Computed values

formula; space group; method; result
hexagonal Mg₃BN₃ (magnesium boronitride); P6₃/m, no. 176; r²SCAN; "mean Bader basin volume (Mg) 5.1 Å³; mean Bader basin volume (B) 2.4 Å³; mean Bader basin volume (N) 17.7 Å³"
monoclinic Sc₈NiCu₂; C2/m, no. 12; r²SCAN; "mean Bader basin volume (Sc) 14.7 Å³; mean Bader basin volume (Ni) 36.7 Å³; mean Bader basin volume (Cu) 33.4 Å³"
LaPd3Sn2; C2/m; r²SCAN; "mean Bader basin volume (La) 22.8 Å³; mean Bader basin volume (Pd) 20.9 Å³; mean Bader basin volume (Sn) 21.0 Å³"
tetragonal Sc₅Ni₂Ag; I4/mcm, no. 140; r²SCAN; "mean Bader basin volume (Sc) 13.6 Å³; mean Bader basin volume (Ni) 25.9 Å³; mean Bader basin volume (Ag) 34.6 Å³"
monoclinic SnTeSe₄; C2/m, no. 12; r²SCAN+rVV10; "mean Bader basin volume (Sn) 17.0 Å³; mean Bader basin volume (Te) 21.8 Å³; mean Bader basin volume (Se) 31.0 Å³"
tetragonal FrSeH; I4/m, no. 87; r²SCAN+rVV10; "mean Bader basin volume (Fr) 41.3 Å³; mean Bader basin volume (H) 7.0 Å³; mean Bader basin volume (Se) 39.3 Å³"
ye'elimite (Ca4Al6O12(SO4)); I-43m; r²SCAN; "mean Bader basin volume (Ca) 13.2 Å³; mean Bader basin volume (Al) 3.5 Å³; mean Bader basin volume (S) 3.3 Å³; mean Bader basin volume (O) 18.6 Å³"
monoclinic Ru₂Sb₃Te; Pm, no. 6; r²SCAN; "mean Bader basin volume (Ru) 18.3 Å³; mean Bader basin volume (Sb) 23.5 Å³; mean Bader basin volume (Te) 25.2 Å³"
tetragonal V₃Mo₂Al; P4/mmm, no. 123; r²SCAN; "mean Bader basin volume (V) 11.8 Å³; mean Bader basin volume (Mo) 18.4 Å³; mean Bader basin volume (Al) 14.8 Å³"
AlMoSbO6; P-31c; r²SCAN; "mean Bader basin volume (Al) 3.1 Å³; mean Bader basin volume (Mo) 10.7 Å³; mean Bader basin volume (Sb) 8.9 Å³; mean Bader basin volume (O) 12.0 Å³"
cubic Ta₃Cr₃N; Fd-3m, no. 227; r²SCAN; "mean Bader basin volume (Ta) 14.9 Å³; mean Bader basin volume (Cr) 12.8 Å³; mean Bader basin volume (N) 9.8 Å³"
monoclinic Na₂CaCuF₆; P2₁/c, no. 14; r²SCAN+U; "mean Bader basin volume (Na) 8.3 Å³; mean Bader basin volume (Ca) 11.5 Å³; mean Bader basin volume (Cu) 9.1 Å³; mean Bader basin volume (F) 15.3 Å³"
YCu8Al4; I4/mmm; r²SCAN; "mean Bader basin volume (Y) 14.7 Å³; mean Bader basin volume (Cu) 16.3 Å³; mean Bader basin volume (Al) 9.0 Å³"
orthorhombic RhPd₄Pt₃; Pmm2, no. 25; r²SCAN; "mean Bader basin volume (Rh) 14.0 Å³; mean Bader basin volume (Pd) 14.1 Å³; mean Bader basin volume (Pt) 16.4 Å³"
Y2FeSi4; Amm2; r²SCAN; "mean Bader basin volume (Y) 15.0 Å³; mean Bader basin volume (Fe) 14.5 Å³; mean Bader basin volume (Si) 20.6 Å³"
Zr3Pt4Zn2; C2/m; r²SCAN; "mean Bader basin volume (Zr) 13.1 Å³; mean Bader basin volume (Pt) 22.8 Å³; mean Bader basin volume (Zn) 14.1 Å³"
rhombohedral GaSb₃(PO₄)₆; R3, no. 146; r²SCAN; "mean Bader basin volume (Ga) 6.5 Å³; mean Bader basin volume (Sb) 8.4 Å³; mean Bader basin volume (P) 2.7 Å³; mean Bader basin volume (O) 15.6 Å³"
Ba2MnPd3Sb4; P-4m2; r²SCAN+rVV10; "mean Bader basin volume (Ba) 26.0 Å³; mean Bader basin volume (Mn) 16.0 Å³; mean Bader basin volume (Pd) 22.4 Å³; mean Bader basin volume (Sb) 27.5 Å³"
orthorhombic ThRh; Cmcm, no. 63; r²SCAN; "mean Bader basin volume (Th) 22.6 Å³; mean Bader basin volume (Rh) 23.8 Å³"
monoclinic Pd₂Ag₂Bi; C2/m, no. 12; r²SCAN; "mean Bader basin volume (Pd) 17.9 Å³; mean Bader basin volume (Ag) 17.0 Å³; mean Bader basin volume (Bi) 20.6 Å³"
orthorhombic Sr₃YB₂₄; Pmmm, no. 47; r²SCAN; "mean Bader basin volume (Sr) 16.5 Å³; mean Bader basin volume (Y) 15.4 Å³; mean Bader basin volume (B) 9.3 Å³"
rhombohedral Li₈USe₆; R-3, no. 148; r²SCAN; "mean Bader basin volume (Li) 3.8 Å³; mean Bader basin volume (U) 20.6 Å³; mean Bader basin volume (Se) 41.6 Å³"
monoclinic Cr₂Ni₃Pt₄; C2/m, no. 12; r²SCAN; "mean Bader basin volume (Cr) 9.5 Å³; mean Bader basin volume (Ni) 10.7 Å³; mean Bader basin volume (Pt) 17.1 Å³"
trigonal Ba₃Ti₂TaO₉; P-3m1, no. 164; r²SCAN+U; "mean Bader basin volume (Ba) 20.7 Å³; mean Bader basin volume (Ti) 7.4 Å³; mean Bader basin volume (Ta) 9.0 Å³; mean Bader basin volume (O) 12.5 Å³"
Rb2Nb3Cl9; C2/m; r²SCAN+rVV10; "mean Bader basin volume (Rb) 27.9 Å³; mean Bader basin volume (Nb) 13.8 Å³; mean Bader basin volume (Cl) 29.4 Å³"
tetragonal Ba₂IrPd₃Sn₄; P-4m2, no. 115; r²SCAN; "mean Bader basin volume (Ba) 25.8 Å³; mean Bader basin volume (Ir) 26.2 Å³; mean Bader basin volume (Pd) 23.6 Å³; mean Bader basin volume (Sn) 23.3 Å³"
tetragonal K₂NbOF₅; I4, no. 79; r²SCAN; "mean Bader basin volume (K) 20.3 Å³; mean Bader basin volume (Nb) 8.8 Å³; mean Bader basin volume (O) 19.2 Å³; mean Bader basin volume (F) 16.9 Å³"
monoclinic AgTeSe₃; C2/m, no. 12; r²SCAN+rVV10; "mean Bader basin volume (Ag) 21.7 Å³; mean Bader basin volume (Te) 32.2 Å³; mean Bader basin volume (Se) 29.1 Å³"
monoclinic TlZnSnCl₅; C2/c, no. 15; r²SCAN+rVV10; "mean Bader basin volume (Tl) 32.9 Å³; mean Bader basin volume (Zn) 12.7 Å³; mean Bader basin volume (Sn) 22.5 Å³; mean Bader basin volume (Cl) 33.1 Å³"
orthorhombic NiMn₅O₄(BO₃)₂; Pmc2₁, no. 26; r²SCAN+U; "mean Bader basin volume (Ni) 8.9 Å³; mean Bader basin volume (Mn) 8.9 Å³; mean Bader basin volume (B) 1.6 Å³; mean Bader basin volume (O) 12.6 Å³"
rhombohedral BiScO₃ (bismuth scandium oxide); R-3, no. 148; r²SCAN; "mean Bader basin volume (Bi) 18.1 Å³; mean Bader basin volume (Sc) 8.8 Å³; mean Bader basin volume (O) 14.0 Å³"
Ba2CaIn2O6; I4/mmm; r²SCAN; "mean Bader basin volume (Ba) 24.0 Å³; mean Bader basin volume (Ca) 12.0 Å³; mean Bader basin volume (In) 12.6 Å³; mean Bader basin volume (O) 15.1 Å³"